Relaxed structures from a DFT study of Pd substituting for Cu at the (211) twin boundary in θ-CuAl2

They can include metastable forms and reference structures, such as a clean host or a free molecule. Learned potentials proposed many of the starting structures, and made any amorphous part.

A slab (Al96Cu47Pd), relaxed in r2SCAN with the first 24 atoms held:
144
Lattice="6.8402 -4.8015 0 1.689 9.603 0 0 0 39.64" pbc="T T F"
Cu 1.571 2.317 17.955
Cu 2.416 7.118 17.955
Al 5.417 0.649 18.338
Al 6.262 5.45 18.338
Al 0.703 0.057 18.611
Al 1.547 4.858 18.611
Al 2.96 -1.743 18.666
Al 3.805 3.059 18.666
Al 6.166 -2.003 18.966
Al 7.01 2.799 18.966
Cu 3.075 0.682 19.226
Cu 3.92 5.484 19.226
Cu 1.445 2.041 20.403
Cu 2.289 6.843 20.403
Al 4.431 -0.789 20.708
Al 5.276 4.013 20.708
Al 5.963 -3.666 20.989
Al 6.808 1.135 20.989
Al 1.511 -0.405 21.178
Al 2.356 4.396 21.178
Al 3.778 1.839 21.382
Al 4.623 6.64 21.382
Cu 6.763 -1.296 21.505
Cu 7.607 3.505 21.505
Cu 6.272 -1.975 6.477
Cu 7.116 2.827 6.477
Al 3.36 1.127 6.885
Al 4.204 5.929 6.885
Al 6.203 0.476 6.982
Al 7.048 5.277 6.981
Al 1.706 3.534 7.054
Al 2.55 8.336 7.053
Al 4.052 -1.524 7.245
Al 4.896 3.277 7.245
Cu 0.911 1.219 7.472
Cu 1.756 6.021 7.472
Cu 2.389 -0.258 8.72
Cu 3.234 4.543 8.72
Al 6.266 -2.082 8.968
Al 7.11 2.719 8.968
Al 4.765 0.568 9.3
Al 5.609 5.369 9.3
Al 2.396 2.202 9.425
Al 3.24 7.004 9.425
Al 0.068 0.075 9.654
Al 0.913 4.876 9.654
Cu 3.916 -1.747 9.847
Cu 4.76 3.055 9.847
Cu 5.395 -3.219 11.071
Cu 6.24 1.583 11.071
Al 2.408 -0.238 11.269
Al 3.253 4.564 11.269
Al 0.891 2.426 11.591
Al 1.736 7.227 11.591
Al 5.386 -0.747 11.685
Al 6.231 4.055 11.686
Al 3.903 1.904 11.992
Al 4.747 6.706 11.992
Cu 0.053 0.095 12.217
Cu 0.897 4.897 12.217
Cu 2.397 3.427 13.382
Cu 3.241 8.228 13.382
Al 5.398 -3.161 13.615
Al 6.243 1.641 13.615
Al 3.895 -0.514 13.93
Al 4.739 4.287 13.93
Al 1.565 1.103 13.999
Al 2.409 5.905 13.999
Al 6.888 -1.027 14.344
Al 7.732 3.774 14.344
Cu 3.903 1.956 14.551
Cu 4.747 6.758 14.551
Cu 5.386 0.51 15.748
Cu 6.231 5.311 15.749
Al 2.4 3.474 15.912
Al 3.245 8.275 15.912
Al 6.879 -3.412 16.192
Al 7.723 1.39 16.192
Al 4.513 -1.814 16.405
Al 5.357 2.987 16.405
Al 3.059 0.781 16.673
Al 3.903 5.582 16.673
Cu 6.894 -0.93 16.895
Cu 7.739 3.871 16.895
Cu 5.306 0.255 22.738
Cu 6.15 5.056 22.738
Al 1.436 2.012 22.948
Al 2.279 6.813 22.946
Al 5.289 -2.232 23.383
Al 2.982 -0.615 23.353
Al 6.136 2.569 23.388
Al 3.828 4.184 23.351
Al 7.615 -0.13 23.691
Al 8.459 4.673 23.689
Cu 3.785 1.71 23.925
Cu 4.627 6.513 23.923
Cu 2.277 3.172 25.081
Cu 3.118 7.976 25.078
Al 5.283 0.171 25.292
Al 6.126 4.973 25.291
Al 6.775 -2.482 25.612
Al 7.621 2.322 25.622
Al 2.278 0.707 25.736
Al 3.125 5.509 25.733
Al 3.785 -1.952 26.027
Al 4.633 2.846 26.033
Cu 7.622 -0.159 26.243
Cu 8.463 4.646 26.241
Cu 5.28 -3.49 27.417
Cu 6.127 1.308 27.423
Al 2.29 3.116 27.642
Al 3.125 7.934 27.643
Al 6.113 -1.162 28.041
Al 3.773 0.471 27.968
Al 6.966 3.642 28.048
Al 4.63 5.263 27.953
Al 1.643 5.784 28.349
Al 0.785 0.984 28.372
Cu 3.772 -2.001 28.564
Cu 4.638 2.791 28.579
Cu 2.283 -0.523 29.796
Cu 3.154 4.262 29.773
Al 5.285 -3.507 29.986
Al 6.149 1.284 30.008
Al 0.782 3.419 30.211
Al 1.605 8.23 30.229
Al 3.995 6.588 30.322
Al 3.154 1.785 30.352
Al 4.646 -0.861 30.653
Al 5.478 3.948 30.7
Cu 0.766 0.96 30.934
Cu 1.655 5.745 30.868
Cu 6.127 -2.327 32.161
Pd 6.969 2.452 32.246
Al 2.46 -0.294 32.406
Al 3.225 4.47 32.374
Al 7.05 -0.063 32.645
Al 7.727 4.827 32.622
Al 4.533 1.782 32.722
Al 5.4 6.596 32.658
Al 1.707 2.316 32.788
Al 2.601 7.145 32.757
Cu 4.709 -0.667 33.15
Cu 5.418 4.193 33.232

A slab (Al96Cu47Pd), relaxed in r2SCAN with the first 24 atoms held:
144
Lattice="6.8402 -4.8015 0 1.689 9.603 0 0 0 39.64" pbc="T T F"
Cu 1.571 2.317 17.955
Cu 2.416 7.118 17.955
Al 5.417 0.649 18.338
Al 6.262 5.45 18.338
Al 0.703 0.057 18.611
Al 1.547 4.858 18.611
Al 2.96 -1.743 18.666
Al 3.805 3.059 18.666
Al 6.166 -2.003 18.966
Al 7.01 2.799 18.966
Cu 3.075 0.682 19.226
Cu 3.92 5.484 19.226
Cu 1.445 2.041 20.403
Cu 2.289 6.843 20.403
Al 4.431 -0.789 20.708
Al 5.276 4.013 20.708
Al 5.963 -3.666 20.989
Al 6.808 1.135 20.989
Al 1.511 -0.405 21.178
Al 2.356 4.396 21.178
Al 3.778 1.839 21.382
Al 4.623 6.64 21.382
Cu 6.763 -1.296 21.505
Cu 7.607 3.505 21.505
Cu 6.272 -1.974 6.477
Cu 7.116 2.827 6.477
Al 3.36 1.127 6.885
Al 4.204 5.929 6.885
Al 6.203 0.476 6.981
Al 7.048 5.277 6.981
Al 1.706 3.534 7.053
Al 2.55 8.336 7.053
Al 4.052 -1.524 7.245
Al 4.896 3.277 7.245
Cu 0.912 1.219 7.472
Cu 1.756 6.021 7.472
Cu 2.389 -0.258 8.72
Cu 3.234 4.543 8.72
Al 6.266 -2.082 8.968
Al 7.11 2.719 8.968
Al 4.765 0.568 9.3
Al 5.61 5.37 9.3
Al 2.396 2.202 9.425
Al 3.24 7.004 9.425
Al 0.068 0.074 9.654
Al 0.913 4.876 9.654
Cu 3.916 -1.747 9.847
Cu 4.76 3.055 9.847
Cu 5.396 -3.218 11.071
Cu 6.24 1.583 11.071
Al 2.408 -0.238 11.268
Al 3.253 4.564 11.268
Al 0.891 2.426 11.591
Al 1.736 7.227 11.591
Al 5.387 -0.747 11.686
Al 6.231 4.055 11.686
Al 3.903 1.904 11.991
Al 4.747 6.706 11.991
Cu 0.053 0.095 12.217
Cu 0.897 4.897 12.217
Cu 2.397 3.427 13.382
Cu 3.241 8.228 13.382
Al 5.398 -3.161 13.615
Al 6.242 1.64 13.615
Al 3.895 -0.515 13.931
Al 4.74 4.287 13.931
Al 1.565 1.103 13.999
Al 2.41 5.905 13.999
Al 6.888 -1.027 14.344
Al 7.733 3.774 14.344
Cu 3.903 1.956 14.551
Cu 4.747 6.757 14.551
Cu 5.386 0.509 15.748
Cu 6.231 5.311 15.748
Al 2.401 3.474 15.912
Al 3.245 8.275 15.912
Al 6.879 -3.412 16.192
Al 7.723 1.389 16.192
Al 4.513 -1.815 16.405
Al 5.358 2.987 16.405
Al 3.059 0.781 16.672
Al 3.903 5.582 16.673
Cu 6.894 -0.93 16.895
Cu 7.739 3.871 16.895
Cu 5.307 0.255 22.738
Cu 6.15 5.056 22.738
Al 1.438 2.014 22.948
Al 2.28 6.812 22.945
Al 5.29 -2.232 23.386
Al 2.985 -0.615 23.353
Al 6.135 2.569 23.386
Al 3.826 4.186 23.353
Al 7.615 -0.129 23.692
Al 8.46 4.674 23.688
Cu 3.785 1.713 23.924
Cu 4.629 6.513 23.922
Cu 2.277 3.176 25.084
Cu 3.121 7.976 25.077
Al 5.281 0.174 25.294
Al 6.127 4.972 25.291
Al 6.777 -2.481 25.611
Al 7.622 2.323 25.616
Al 2.284 0.709 25.735
Al 3.127 5.511 25.736
Al 3.787 -1.952 26.024
Al 4.631 2.848 26.034
Cu 7.62 -0.155 26.246
Cu 8.469 4.649 26.236
Cu 5.281 -3.493 27.418
Cu 6.127 1.312 27.426
Al 3.13 7.931 27.642
Al 2.289 3.126 27.65
Al 6.116 -1.163 28.045
Al 3.777 0.476 27.968
Al 6.962 3.644 28.038
Al 4.626 5.266 27.959
Al 0.79 0.98 28.365
Al 1.645 5.786 28.361
Cu 3.78 -1.999 28.559
Cu 4.635 2.8 28.588
Cu 2.301 -0.528 29.792
Cu 3.149 4.273 29.788
Al 5.282 -3.532 29.98
Al 6.141 1.29 29.992
Al 0.788 3.411 30.211
Al 1.621 8.225 30.207
Al 4.003 6.585 30.33
Al 3.154 1.787 30.352
Al 4.654 -0.878 30.665
Al 5.481 3.936 30.742
Cu 0.774 0.95 30.914
Cu 1.628 5.759 30.9
Cu 6.126 -2.379 32.158
Cu 7.022 2.407 32.158
Al 2.455 -0.301 32.403
Al 3.22 4.478 32.4
Al 6.972 -0.07 32.596
Al 7.811 4.739 32.626
Al 4.612 1.693 32.67
Al 5.407 6.543 32.676
Al 1.72 2.312 32.776
Al 2.601 7.15 32.751
Cu 4.685 -0.739 33.159
Pd 5.47 4.09 33.257

A slab (Al96Cu47Pd), relaxed in r2SCAN with the first 24 atoms held:
144
Lattice="6.8402 -4.8015 0 1.689 9.603 0 0 0 39.64" pbc="T T F"
Cu 1.571 2.317 17.955
Cu 2.416 7.118 17.955
Al 5.417 0.649 18.338
Al 6.262 5.45 18.338
Al 0.703 0.057 18.611
Al 1.547 4.858 18.611
Al 2.96 -1.743 18.666
Al 3.805 3.059 18.666
Al 6.166 -2.003 18.966
Al 7.01 2.799 18.966
Cu 3.075 0.682 19.226
Cu 3.92 5.484 19.226
Cu 1.445 2.041 20.403
Cu 2.289 6.843 20.403
Al 4.431 -0.789 20.708
Al 5.276 4.013 20.708
Al 5.963 -3.666 20.989
Al 6.808 1.135 20.989
Al 1.511 -0.405 21.178
Al 2.356 4.396 21.178
Al 3.778 1.839 21.382
Al 4.623 6.64 21.382
Cu 6.763 -1.296 21.505
Cu 7.607 3.505 21.505
Cu 6.272 -1.974 6.477
Cu 7.117 2.827 6.477
Al 3.36 1.128 6.885
Al 4.204 5.929 6.884
Al 6.203 0.476 6.981
Al 7.048 5.277 6.981
Al 1.706 3.534 7.053
Al 2.551 8.336 7.053
Al 4.052 -1.525 7.246
Al 4.897 3.277 7.245
Cu 0.912 1.22 7.472
Cu 1.756 6.021 7.472
Cu 2.39 -0.258 8.72
Cu 3.234 4.543 8.72
Al 6.266 -2.082 8.968
Al 7.111 2.719 8.968
Al 4.765 0.568 9.3
Al 5.61 5.37 9.3
Al 2.396 2.202 9.425
Al 3.24 7.004 9.425
Al 0.069 0.075 9.654
Al 0.913 4.876 9.654
Cu 3.916 -1.747 9.847
Cu 4.76 3.055 9.847
Cu 5.396 -3.218 11.071
Cu 6.24 1.583 11.071
Al 2.409 -0.237 11.269
Al 3.253 4.564 11.269
Al 0.891 2.426 11.591
Al 1.736 7.228 11.591
Al 5.387 -0.747 11.685
Al 6.231 4.055 11.686
Al 3.903 1.905 11.992
Al 4.747 6.706 11.992
Cu 0.053 0.096 12.217
Cu 0.898 4.897 12.217
Cu 2.397 3.427 13.382
Cu 3.241 8.228 13.382
Al 5.398 -3.161 13.615
Al 6.243 1.641 13.615
Al 3.895 -0.515 13.93
Al 4.74 4.287 13.93
Al 1.565 1.103 13.999
Al 2.41 5.905 13.999
Al 6.888 -1.027 14.344
Al 7.733 3.775 14.344
Cu 3.903 1.956 14.551
Cu 4.747 6.758 14.551
Cu 5.386 0.51 15.749
Cu 6.231 5.311 15.748
Al 2.401 3.474 15.912
Al 3.245 8.275 15.912
Al 6.879 -3.412 16.192
Al 7.723 1.39 16.192
Al 4.513 -1.815 16.405
Al 5.357 2.988 16.405
Al 3.059 0.781 16.673
Al 3.904 5.582 16.673
Cu 6.893 -0.93 16.895
Cu 7.738 3.871 16.896
Cu 5.306 0.255 22.738
Cu 6.151 5.054 22.739
Al 1.436 2.009 22.946
Al 2.281 6.812 22.947
Al 5.288 -2.232 23.382
Al 2.981 -0.617 23.351
Al 6.133 2.569 23.385
Al 3.825 4.184 23.353
Al 7.617 -0.131 23.688
Al 8.46 4.668 23.692
Cu 3.783 1.71 23.922
Cu 4.628 6.51 23.921
Cu 2.275 3.171 25.082
Cu 3.124 7.97 25.084
Al 5.281 0.171 25.293
Al 6.128 4.968 25.291
Al 6.779 -2.486 25.614
Al 7.619 2.32 25.616
Al 2.282 0.704 25.737
Al 3.125 5.506 25.735
Al 3.794 -1.961 26.024
Al 4.626 2.847 26.032
Cu 7.62 -0.155 26.236
Cu 8.468 4.638 26.245
Cu 5.284 -3.5 27.415
Cu 6.127 1.31 27.417
Al 2.275 3.123 27.65
Al 3.138 7.908 27.64
Al 6.128 -1.166 28.038
Al 3.792 0.458 27.956
Al 6.951 3.638 28.046
Al 4.619 5.263 27.963
Al 0.801 0.97 28.365
Al 1.625 5.777 28.375
Cu 3.801 -2.019 28.567
Cu 4.612 2.794 28.567
Cu 2.338 -0.573 29.762
Cu 3.135 4.279 29.796
Al 5.267 -3.513 30.001
Al 6.132 1.29 29.987
Al 0.753 3.453 30.233
Al 1.618 8.209 30.209
Al 3.18 1.779 30.349
Al 4.006 6.574 30.354
Al 4.651 -0.871 30.696
Al 5.476 3.923 30.678
Cu 1.608 5.769 30.933
Pd 0.771 0.972 30.958
Cu 6.957 2.445 32.189
Cu 6.078 -2.314 32.275
Al 2.437 -0.328 32.403
Al 3.273 4.511 32.403
Al 6.931 -0.02 32.638
Al 7.741 4.757 32.63
Al 4.56 1.736 32.697
Al 5.39 6.54 32.707
Al 1.731 2.4 32.803
Al 2.553 7.144 32.787
Cu 4.634 -0.692 33.212
Cu 5.487 4.078 33.181
